DFT results

Si–O bond cleavage in Si(OH)3-OH by H2O in the aqueous phase, 2 further explicit waters, in pure water, associative path
functional: ωB97M-V/C-PCM//B3LYP-D4
remark: this method missed its lab check; in ωB97M-V/SMD it lies below a neighboring minimum, so is no barrier from that side
first transition-state Gibbs energy referenced to infinitely separated reactants (silicon–oxygen bond formation and 2 hydrogen transfers, 25 °C): 103.4 kJ/mol
Gibbs free energy of TS2 (Si–O bond cleavage with 2 H transfers) relative to the separated reactants at 25 °C: 103.9 kJ/mol

Ge-Ge bond oxidation of Ge(GeH3)2(OH)-GeH3 (germanium cluster model) by H2O2 with HF in aqueous solution, 3 further explicit waters, etchant at 1 mol/L, its parts already together, multistep oxidation
functional: ωB97M-V/C-PCM//B3LYP-D4
remark: this method missed its lab check; no saddle was found, so a constrained structure stands in for it
relative Gibbs energy of TS1 (Ge-O bond forming and H transfer, 25 °C, separated reactants taken as zero): 88.9 kJ/mol

Ge–Ge bond-breaking reaction of NH4⁺/HF2⁻ with GeH(GeH3)2-GeH3, a cluster model for germanium, in water, 3 further explicit waters, etchant at 1 mol/L, its parts already together, direct path with no adduct
functional: LC-ωPBE-D3(BJ)/SMD//B3LYP-D4
remark: this method missed its lab check; no saddle was found, so a constrained structure stands in for it
Gibbs energy at 25 °C of transition state 1 (Ge–F formation with Ge–Ge scission) with respect to the infinitely separated reactants: 174.5 kJ/mol

the aqueous cleavage of the Si-O bond of SiF3-OSi(NH2)3 (a cluster model of silicon oxynitride) by H3PO4, 3 further explicit waters, etchant at 1 mol/L, associative path
functional: r2SCAN-D4/SMD//B3LYP-D4
remark: this method missed its lab check; no saddle was found, so a constrained structure stands in for it
ΔG‡(TS1) vs. separated reactants (Si–O formation, 25 °C): -6.3 kJ/mol

neutral aqueous hydrolysis of Ge(OH)–OGeOH (a cluster mimicking GeO) at the Ge–O bond, 3 further explicit waters, in pure water, associative path
functional: ωB97M-V/C-PCM//B3LYP-D4
remark: this method missed its lab check; no saddle was found, so a constrained structure stands in for it
ΔG‡(TS1) vs. separated reactants (Ge–O formation, 25 °C): 23.4 kJ/mol

aqueous cleavage of the Ge-Ge bond of Ge(OGeH3)2(GeH3)-GeH3 (a cluster model of germanium under its native oxide) by water, 3 further explicit waters, in pure water, associative path
functional: PBE0-D3(BJ)/SMD//B3LYP-D4
remark: this method missed its lab check; in ωB97M-V/SMD it lies below a neighboring minimum, so is no barrier from that side
first transition-state Gibbs energy referenced to infinitely separated reactants (germanium–oxygen bond formation and 2 hydrogen transfers, 25 °C): 94.7 kJ/mol
relative Gibbs energy of the third transition state (hydrogen transfer, 25 °C, separated reactants = 0): 109.9 kJ/mol

Si–Si bond of the Si cluster Si(SiH3)2F–SiH3 oxidized by aqueous CH3C(O)OOH in the presence of HF, 3 further explicit waters, etchant at 1 mol/L, its parts already together, multistep oxidation
functional: LC-ωPBE-D3(BJ)/SMD//B3LYP-D4
remark: this method missed its lab check; in ωB97M-V/SMD it lies below a neighboring minimum, so is no barrier from that side
relative Gibbs energy of TS1 (Si-O bond forming and H transfer, 25 °C, separated reactants taken as zero): 36.8 kJ/mol